InCuIrZr (F-43m) | RPA@r²SCAN | E_f -0.48 eV/atom
Al3BP3Sb (Pmm2) | r2SCAN meta-GGA | E_f -0.30 eV/atom
V5Pb (Cmmm) | MACE-MPA-0 (machine-learned potential) | E_f 0.17 eV/atom
Ca4Pt (P2/m) | GAM | E_f -0.24 eV/atom
PbGe3O8 (R-3) | MACE-MPA-0 (machine-learned potential) | E_f -1.43 eV/atom
Sn2K2Se5S (P1) | optB88-vdW (remark: doubtful: it includes the strain energy of another functional's geometry) | E_f -0.67 eV/atom
Ti2NbHfN4 (I4/mmm) | DFT-LDA (remark: doubtful: it includes the strain energy of another functional's geometry) | E_f -1.95 eV/atom
LiVOsGe (F-43m) | DFT-LDA | E_f -0.32 eV/atom
AuPtLa2 (Amm2) | BEEF-vdW | E_f -1.00 eV/atom
MoHfS3Te (P3m1) | rVV10 | E_f -0.99 eV/atom
ZrTi4NbN6 (P3m1) | optPBE-vdW | E_f -1.73 eV/atom
Nb2InAlO8 (P2) | OFR2 | E_f -2.62 eV/atom
Hf2SiGe (Pmn21) | DFT-LDA (remark: doubtful: it includes the strain energy of another functional's geometry) | E_f -0.80 eV/atom
TiHfSi2 (Pmc21) | TPSS | E_f -0.82 eV/atom
Mg2SeTe (R-3m) | DFT (PBEsol) | E_f -1.02 eV/atom
Al4GaPAs4 (Imm2) | HSE06 hybrid DFT | E_f -0.61 eV/atom
Pt3Pd3La4Li2 (I4/mmm) | DFT (PBEsol) | E_f -0.72 eV/atom
Tl2AlGaS4 (I-42m) | DFT (PBEsol) | E_f -0.70 eV/atom
CaLa2Au (R-3m) | PET-OMat-S (machine-learned potential) | E_f -0.28 eV/atom
PbSnSi2Te6 (P312) | HSE06 hybrid DFT (remark: doubtful: it includes the strain energy of another functional's geometry) | E_f -0.21 eV/atom
RhMoVTa (F-43m) | r2SCAN meta-GGA | E_f -0.26 eV/atom
Al2LuYO6 (R-3) | mBEEF | E_f -3.47 eV/atom
CdZn3S3Te (Cm) | DFT (PBEsol) | E_f -0.59 eV/atom
SrBa2O3 (Immm) | r2SCAN meta-GGA | E_f -2.81 eV/atom